Relaxed structures from a DFT study of Pt(MeCp)Me3 adsorbed on hydroxylated monoclinic ZrO2(-111), with 4.5 bridging OH per nm²

They can include metastable forms and reference structures, such as a clean host or a free molecule. Learned potentials proposed many of the starting structures, and made any amorphous part.

A slab (C9H28O78PtZr36), relaxed in r2SCAN+rVV10 with the first 45 atoms held:
152
Lattice="11.9703 0 0 -4.9808 11.1149 0 0 0 31" pbc="T T F"
H 0.136 2.003 5.001
H 6.455 5.707 5.001
H 0.808 9.414 5
H 7.439 2.711 5.131
H 1.79 6.416 5.131
H -3.862 10.115 5.135
O -0.314 2.757 5.399
O 6.005 6.461 5.4
O 0.357 10.167 5.4
O 7.946 3.331 5.665
O 2.297 7.037 5.664
O -3.355 10.739 5.665
O 10.665 0.424 6.316
O 5.014 4.129 6.315
O -0.636 7.834 6.316
O 4.149 0.677 6.63
O 8.146 0.699 6.563
Zr 9.684 2.355 6.648
O -1.501 4.382 6.631
O 2.496 4.404 6.561
Zr 4.033 6.059 6.648
O -3.155 8.109 6.562
O 4.819 8.087 6.63
Zr -1.617 9.764 6.647
Zr 3.741 2.632 7.046
Zr -1.91 6.337 7.046
Zr 4.411 10.042 7.046
Zr 6.226 0.108 7.101
Zr 0.575 3.813 7.1
Zr 6.894 7.518 7.101
O 1.75 2.014 7.175
O 8.07 5.719 7.178
O 2.42 9.424 7.178
Zr 0.501 0.4 7.405
Zr 6.821 4.106 7.405
Zr 1.17 7.811 7.405
O 5.89 2.14 7.743
O 0.24 5.845 7.743
O 6.559 9.55 7.743
O -0.659 2.231 8.026
O 5.661 5.936 8.027
O 0.011 9.641 8.027
O 8.57 3.07 8.241
O 2.919 6.775 8.241
O -2.731 10.48 8.24
O 3.796 3.009 8.989
O -1.851 6.719 8.985
O 4.465 10.422 8.992
O 6.689 0.197 9.323
O 1.036 3.898 9.316
O 7.351 7.609 9.319
O 0.242 0.317 9.544
O 6.56 4.017 9.546
O 0.912 7.725 9.547
Zr 5.564 2.03 9.845
Zr -0.086 5.734 9.843
Zr 6.223 9.446 9.852
O 4.248 0.464 10.01
O -1.403 4.169 10.008
O 4.914 7.874 10.02
Zr -0.284 2.34 10.169
Zr 6.036 6.045 10.17
Zr 0.389 9.751 10.171
Zr 8.62 3.558 10.258
Zr 2.968 7.258 10.264
Zr -2.679 10.969 10.257
O 9.741 1.729 10.418
O 4.089 5.427 10.414
O -1.557 9.137 10.42
Zr 8.432 0.157 10.599
Zr 2.775 3.861 10.586
Zr -2.876 7.569 10.576
O 1.775 1.874 10.887
O 8.096 5.582 10.875
O 2.447 9.283 10.889
O 7.305 1.995 11.119
O 1.65 5.694 11.112
O -3.995 9.412 11.105
O 4.541 2.879 11.444
O -1.111 6.582 11.435
O 5.214 10.305 11.456
O -0.224 2.837 12.196
O 6.087 6.515 12.196
O 0.44 10.246 12.198
O 8.993 3.673 12.389
O 3.343 7.353 12.396
O -2.309 11.075 12.395
O 8.09 0.046 12.705
O 2.444 3.75 12.693
O -3.206 7.456 12.675
Zr 1.521 1.78 13.024
Zr 7.843 5.488 13.016
Zr 2.195 9.184 13.024
O 0.937 7.581 13.249
O 0.267 0.179 13.285
Zr 7.765 2.09 13.32
O 6.589 3.881 13.266
Zr 2.116 5.786 13.33
Zr -3.537 9.494 13.3
Zr 4.599 3.256 13.384
Zr -1.051 6.967 13.371
Zr 5.266 10.669 13.417
O 9.829 1.534 13.777
Zr -1.355 3.555 13.78
O 4.187 5.213 13.807
Zr 4.97 7.245 13.791
O -1.47 8.923 13.787
O 6.512 8.873 13.783
Zr -0.682 10.947 13.788
O 5.842 1.49 13.875
O 0.191 5.194 13.869
O 3.318 1.758 14.122
O -2.328 5.479 14.114
O 3.99 9.156 14.102
O 0.375 2.559 14.779
O 6.72 6.271 14.768
O 1.042 9.946 14.765
O 8.668 3.167 15.027
O 2.995 6.84 15.036
O -2.655 10.538 15.038
H 0.884 3.195 15.292
H 7.229 6.918 15.268
H 1.553 10.544 15.321
H 1.888 0.196 15.413
H 8.222 3.931 15.41
H 2.553 7.604 15.426
H 7.825 0.715 15.879
H 11.029 0.719 16.053
H 7.447 9.554 16.414
C 5.658 10.895 16.431
C 6.398 9.684 16.636
C 8.182 0.531 16.899
C 4.317 10.662 16.901
C 5.533 8.714 17.194
H 8.497 1.508 17.263
C 4.246 9.328 17.366
H 7.344 0.177 17.502
H 5.79 7.698 17.456
H 3.362 8.85 17.763
H 1.165 0.441 18.596
Pt 5.79 10.461 18.727
H 10.466 1.897 19.196
C -4.29 10.95 19.371
H -3.713 10.036 19.521
C 10.13 1.013 19.741
H 9.038 0.995 19.775
H 0.667 0.401 20.301
H 5.924 8.482 20.422
C 5.592 9.514 20.541
H 10.515 1.053 20.759
H 4.544 9.532 20.843
H 6.194 9.995 21.31
